DFT results

The reaction Si-H + HCl → Si-Cl + H2 of one molecule with one Si-H bond in hydrogenated a-SiCN containing 39 atom % H (Si36N22C28H54 supercell) (local environment of one typical 1.5 Å bond: 1 H, 1 N and 2 C around the attacked Si, 1 Si on the leaving H) was studied in rev-vdW-DF2 on r2SCAN+rVV10 geometries (remark: barely checked against measurements; the glass is a bond-switching model; probably about 0.2 eV too low, to judge by coupled cluster on molecules), where its transition-state energy (relative to the free gas and the empty glass) equals 0.93 eV and its activation barrier (from the molecule's lowest state beside the bond) equals 1.39 eV.
A Cd dopant on a Ta site in B-Ta2O5 was studied in HSE06, where its distance from the Cd atom to its nearest neighbour, O (charge +3) equals 2.08 Å, its displacement of the Cd atom from the lattice site (charge +3) equals 0.17 Å, its distance from the Cd atom to its nearest neighbour, O (charge +2) equals 2.09 Å, its displacement of the Cd atom from the lattice site (charge +2) equals 0.36 Å, its distance from the Cd atom to its nearest neighbour, O (charge +1) equals 2.12 Å and its displacement of the Cd atom from the lattice site (charge +1) equals 0.19 Å.
Within r2SCAN (VASP), Ca_Al at the ISF on the (111) plane in AlP (space group No. 216) (q = -1) (remark: not checked against measurements; uncertain by about 0.005 eV from the potential step across the fault) is found to have a segregation energy (on the site nearest the fault plane, negative if bound, from the side of the polar fault on which the guest's energy is lower) of -0.144 eV.
Within PBEsol, a 5-atom Pt cluster on bare distorted cubic TaN(100) (energetically best arrangement flat on the substrate) (remark: a soft, vacancy-free slab, unlike the real crystal) is found to have a shortest Pt-Pt distance within the cluster of 2.58 Å, a shortest distance to a surface Ta atom of 2.45 Å, a net Bader charge on the cluster of -2.56 e, a net Hirshfeld spin moment on the cluster of 0.0 μB and an adhesion energy against the free cluster frozen in this shape (positive if bound) of 14.18 eV.
Within r2SCAN + a Boltzmann size-effect model, Ni2B (space group No. 140) (single-crystalline, (110) top surface, in-plane current with I ⟂ [1-11], specularity parameter p = 0 at all surfaces) (remark: not checked against measurements; its bulk resistivity comes from a calculation that missed its lab check) is found to have a square-wire resistivity at 295 K (5 nm wide) of 19.8 μΩ cm, a square-wire resistivity at 295 K (10 nm wide) of 13.4 μΩ cm and a square-wire resistivity at 295 K (20 nm wide) of 10.1 μΩ cm.
β-Ga2O3 (C2/m) with Sb on 8.33% of the Ga sites (3.2×10²¹ cm⁻³) (periodic array of neutral dopants, site beside 6 O, at the undoped r2SCAN lattice, site symmetry m, no spin-orbit coupling) was studied in r2SCAN (remark: not checked against measurements; the conduction band edge is ill-defined), where its shift on doping of the lowest level into which the conduction band edge splits equals -1.384 eV, its spectral weight of the lowest level into which the conduction band edge splits equals 55 %, its shift on doping of the second-lowest level into which the conduction band edge splits equals 1.006 eV and its spectral weight of the second-lowest level into which the conduction band edge splits equals 41 %.
cubic zinc-blende AlN with 50% of the cations substituted by Er (fully relaxed Al24Er24N48 supercell, one special quasi-random structure) was studied in r2SCAN+rVV10, where its volume per cation site equals 27.14 Å³.
atomic Co adsorbed on Co/Si-terminated CoSi(100) precovered with 12.8 Si per nm² (slab area 1.56 × 10⁻¹⁴ cm² per cell) was studied in optB88-vdW//rev-vdW-DF2 (remark: the same calculation in rev-vdW-DF2 missed its lab check on clean surfaces; the surface itself rearranges; the layer rearranges into a higher form than its reference, and a lower one may exist; the clean surface's cell may differ in width), where its change in adsorption energy from the clean surface (positive if weaker) equals -1.24 eV.
D019 Al3Y (space group No. 194) (monocrystalline, zero surface specularity, mean over crystallographic orientations) was studied in PBEsol + a Boltzmann size-effect model (remark: not checked against measurements; its bulk resistivity comes from a calculation that missed its lab check), where its square-wire resistivity at 295 K (5 nm wide) equals 58.5 μΩ cm, its square-wire resistivity at 295 K (10 nm wide) equals 38.9 μΩ cm, its square-wire resistivity at 295 K (20 nm wide) equals 29.0 μΩ cm and its square-wire resistivity at 295 K (50 nm wide) equals 23.2 μΩ cm.
the post-reaction complex of the gas-phase protolysis WOF4 + HI → WOF3I + HF (in the singlet electronic state) was studied in ωB97X-D3(BJ), where its entropy at 298 K and 1 bar relative to the separated reactants equals -120.3 J/(mol K) and its total Hirshfeld charge on the first reactant's atoms equals -0.11 e.
Within ωB97M-V/SMD//B3LYP-D4, the intermediate in the aqueous cleavage of the In-O bond of In(OH)2(H2O)-OGa(OH)2(H2O) (a cluster model of an oxide of In, Ga, Zn or Sn, such as IGZO or ITO) by HF with H3O⁺ (3 further explicit waters, etchant at 1 mol/L, its parts already together, a path on which the metal first binds the new group; at this point: with the bond whole and a new group other than water on the metal) is found to have a In-O Wiberg bond order (bond to the leaving group) of 0.37, an intrinsic atomic orbital charge on the central In of 1.65 e, an intrinsic atomic orbital charge on the leaving O of -0.87 e and a In-F Wiberg bond order (new bond) of 0.47.
the elementary step CH3CHCH2* + * → CH2CHCH2* + H* on CoSi2(111) with Si termination was studied in harmonic transition-state theory on rev-vdW-DF2 (remark: this method missed its lab check on barriers), where its log10 of the forward rate constant in s⁻¹ (200 °C) equals 7.6, its log10 of the forward rate constant in s⁻¹ (300 °C) equals 8.7, its log10 of the forward rate constant in s⁻¹ (400 °C) equals 9.4, its log10 of the backward rate constant in s⁻¹ (300 °C, per site at unit coverages) equals 7.4 and its log10 of the reaction probability per collision from the gas (300 °C) equals -3.7.
Within binary-encounter-Bethe (BEB) theory on Hartree-Fock orbitals with an ωB97M-V threshold, gaseous HfF(NMe2) (name: (dimethylamido)fluorohafnium) (remark: not checked against measurements; Hartree-Fock's electronic state may differ from DFT's) is found to have a total electron-impact ionization cross section at 8 eV of 0.594 Å², a total electron-impact ionization cross section at 10 eV of 1.55 Å², a total electron-impact ionization cross section at 12 eV of 2.52 Å², a total electron-impact ionization cross section at 15 eV of 3.79 Å², a total electron-impact ionization cross section at 20 eV of 6.20 Å² and a total electron-impact ionization cross section at 30 eV of 9.80 Å².
Within PBEsol on r2SCAN+rVV10 geometries, Ti-site-substituted BaTiO3 in the perovskite structure (2 Zr per 8 f.u.) (SG Cm, 1 SQS, stress = 0, pseudocubic a ≤ b ≤ c) (remark: this method missed its lab check) is found to have an optical permittivity along a of 5.60, an optical permittivity along b of 5.60 and an optical permittivity along c of 5.29.
Within HSE06 on r2SCAN+rVV10 geometries, a T-phase (P42/nmc) Hf0.5Zr0.5O2 (110) film with 4 layers of metal ions and vacuum on both sides (2 O replaced (2 F for each) per 26 Å² surface cell per side, layer-by-layer Hf/Zr ordering, indices of the 3.6 × 3.6 × 5.2 Å bulk cell) (remark: not checked against measurements; the film left that phase as it relaxed, and what it became depends on the search; the k-mesh can miss a band edge) is found to have an ionisation energy (mean of both faces) of 8.54 eV, an electron affinity (mean of both faces) of 2.95 eV and a calculated band gap (counting any surface states) of 5.59 eV.
Within r2SCAN with semicore states, a Zn atom (bonded to 4 O at 1.92 to 2.12 Å) in In-Ga-Zn oxide (amorphous, 1:3:6 metal atomic ratio) (non-defective cell, melt-quench realization 3) (remark: such values missed their lab check; a learned potential made the glass) is found to have a quadrupole coupling C_Q of ⁶⁷Zn of 28.1 MHz.